{"compound": "cubic ruthenium aluminide", "space_group": "Pm3̄m", "system": "interstitial P atom, most stable site, P next to 2 Al and 4 Ru", "method": "r²SCAN", "lowest of the three local vibrational mode energies of P (host atoms fixed) [meV]": 60, "P vibrational energy ħω (middle of three modes, frozen host lattice) [meV]": 60, "highest P vibrational frequency ħω in the rigid-lattice approximation [meV]": 65}